Simulation summary

Formula; Case; Functional; Remark; ¹⁷O quadrupolar coupling constant C_Q [MHz]; Asymmetry ηQ of the quadrupole coupling tensor
amorphous phase of InGaZnO4 (3 K/ps quench); "O atom (bonded to 2 In and 1 Zn; to 2 In, 1 Ga and 1 Zn without the defect; 3.93 Å from the defect) at an O vacancy (charge +2; the missing O was bonded to 1 In, 1 Ga and 2 Zn; nearest metals Zn at 1.8 Å, Zn at 1.8 Å, Ga at 2.7 Å, In at 3.0 Å and Zn at 3.0 Å)"; r²SCAN; "such values missed their lab check; a learned potential made the glass; includes a lasting rearrangement of the glass"; 4.86; 0.24